BaBi2O4 [C2/m], +2.4% biaxial strain in the (100) plane, other dimensions held; PET-OMAD-S+D3(BJ) (machine-learned potential); energy relative to the unstrained cell: 6.400 meV/atom; mean in-plane stress, positive in tension: 2.257 GPa
NaGeSb [P63mc, no. 186], +2% biaxial strain in (0001), no Poisson relaxation; r²SCAN; energy relative to the unstrained cell: 6.227 meV/atom; mean in-plane stress, positive in tension: 1.698 GPa
zinc-blende GaAs [F-43m, no. 216], +1.5% [001] uniaxial strain; PET-OMat-S (machine-learned potential); energy relative to the unstrained cell: 1.330 meV/atom; uniaxial stress, positive in tension: 1.149 GPa
CsK4CuO2Se [P4/mmm, no. 123], -1.5% [001] uniaxial strain; mBEEF; energy relative to the unstrained cell: 1.311 meV/atom; uniaxial stress, positive in tension: -0.760 GPa
wurtzite InAs, -1.5% (0001) biaxial strain; r2SCAN+D4; energy relative to the unstrained cell: 5.247 meV/atom; mean in-plane stress, positive in tension: -2.019 GPa
α-ZnP2 [P43212, no. 96], +3% (001) biaxial strain; PBEsol; energy relative to the unstrained cell: 14.54 meV/atom; mean in-plane stress, positive in tension: 3.900 GPa
Hf3TiIn [Imm2, no. 44], +1% [100] uniaxial strain; MACE-MPA-0 (machine-learned potential); energy relative to the unstrained cell: 0.463 meV/atom; uniaxial stress, positive in tension: 0.679 GPa
Ag8SF6 [R-3, no. 148], +1% (10-10) biaxial strain; PET-MAD-S 1.6 (machine-learned potential); energy relative to the unstrained cell: 0.157 meV/atom; mean in-plane stress, positive in tension: 0.190 GPa
Pb2SnSe2Te [P-3m1, no. 164], +4.5% (10-10) biaxial strain; PBEsol; energy relative to the unstrained cell: 27.61 meV/atom; mean in-plane stress, positive in tension: 3.212 GPa
MgZnS2 [P-4m2], -1% biaxial strain in the (001) plane; OFR2; energy relative to the unstrained cell: 0.638 meV/atom; mean in-plane stress, positive in tension: -0.765 GPa
Al4P2AsSb [R3m], +3% biaxial strain in the (0001) plane, other dimensions held; r2SCAN+D3(BJ); energy relative to the unstrained cell: 22.88 meV/atom; mean in-plane stress, positive in tension: 5.022 GPa
PbCd3S4 [Cm, no. 8], +2% (100) biaxial strain; r²SCAN; energy relative to the unstrained cell: 4.661 meV/atom; mean in-plane stress, positive in tension: 1.381 GPa
Ba2MgS2Br2 [I4/mmm, no. 139], -1% (100) biaxial strain; PBEsol; energy relative to the unstrained cell: 1.506 meV/atom; mean in-plane stress, positive in tension: -0.871 GPa
In2PAs [P3m1], +2.4% biaxial strain in the (0001) plane; SevenNet-0 (machine-learned potential); energy relative to the unstrained cell: 8.286 meV/atom; mean in-plane stress, positive in tension: 1.860 GPa
monoclinic HfO2 [P21/c], +2% biaxial strain in the (010) plane; PET-OMat-S (machine-learned potential); energy relative to the unstrained cell: 8.827 meV/atom; mean in-plane stress, positive in tension: 6.146 GPa
GaAl4N2P3 [I-4m2, no. 119], -3.6% biaxial strain in (001), no Poisson relaxation; PBEsol; energy relative to the unstrained cell: 37.70 meV/atom; mean in-plane stress, positive in tension: -11.47 GPa
TlNbOBr4 [C2, no. 5], strained +1.8% in shear between [010] and [100]; rVV10; energy relative to the unstrained cell: 0.325 meV/atom; shear stress: 0.209 GPa
Cs2GeF2Cl4 [I4/mmm], +3% biaxial strain in the (001) plane, other dimensions held; LDA; energy relative to the unstrained cell: 4.526 meV/atom; mean in-plane stress, positive in tension: 0.859 GPa
Rb2MgCdF6 [Fm-3m, no. 225], +0.75% (001) biaxial strain; SevenNet-l3i5 (machine-learned potential); energy relative to the unstrained cell: 0.667 meV/atom; mean in-plane stress, positive in tension: 0.881 GPa
In2Ga2BAs5 [I-4m2], +1.5% uniaxial strain along [110]; PET-OMAD-S (machine-learned potential); energy relative to the unstrained cell: 0.981 meV/atom; uniaxial stress, positive in tension: 0.936 GPa
KSbS2 [C2/c, no. 15], +0.75% [010] uniaxial strain; PBEsol; energy relative to the unstrained cell: 0.066 meV/atom; uniaxial stress, positive in tension: 0.098 GPa
ordered BaS0.2Se0.8 [Immm, no. 71], uniaxial ε_[010] = +2.4%, ε_⊥ = 0; optPBE-vdW; energy relative to the unstrained cell: 4.943 meV/atom; uniaxial stress, positive in tension: 1.790 GPa
CaCdAsH [P63mc], +1.5% uniaxial strain along [11-20]; r²SCAN; energy relative to the unstrained cell: 1.167 meV/atom; uniaxial stress, positive in tension: 1.230 GPa
wurtzite ZnO [P63mc, no. 186], +1.2% (10-10) biaxial strain; LDA; energy relative to the unstrained cell: 2.003 meV/atom; mean in-plane stress, positive in tension: 2.332 GPa
Cu2InAlSe4 [I-4, no. 82], +0.75% (001) biaxial strain; PBEsol; energy relative to the unstrained cell: 0.555 meV/atom; mean in-plane stress, positive in tension: 0.521 GPa
MgTe [F-43m], -1% uniaxial strain along [001]; PET-MAD-S 1.6 (machine-learned potential); energy relative to the unstrained cell: 0.094 meV/atom; uniaxial stress, positive in tension: -0.141 GPa
SbSO [I4/mmm], -2% uniaxial strain along [110]; r²SCAN; energy relative to the unstrained cell: 4.464 meV/atom; uniaxial stress, positive in tension: -4.124 GPa
Sc4AsSb2Bi [P2/m, no. 10], -1.2% (001) biaxial strain; PET-OMAD-S (machine-learned potential); energy relative to the unstrained cell: 2.088 meV/atom; mean in-plane stress, positive in tension: -1.178 GPa
LiAuH2 [R-3m], +1.5% uniaxial strain along [0001]; WC; energy relative to the unstrained cell: 0.569 meV/atom; uniaxial stress, positive in tension: 1.344 GPa
In2GaN3 [P-3m1, no. 164], uniaxial ε_[0001] = +1.5%, ε_⊥ = 0; r²SCAN; energy relative to the unstrained cell: 3.112 meV/atom; uniaxial stress, positive in tension: 6.019 GPa
Al5P3Sb2 [R3m], -4.5% biaxial strain in the (10-10) plane, other dimensions held; PBEsol; energy relative to the unstrained cell: 52.52 meV/atom; mean in-plane stress, positive in tension: -8.240 GPa
Hf2Pd3Ag [P4mm, no. 99], +0.5% [001] uniaxial strain; PET-OMat-S (machine-learned potential); energy relative to the unstrained cell: 0.231 meV/atom; uniaxial stress, positive in tension: 0.816 GPa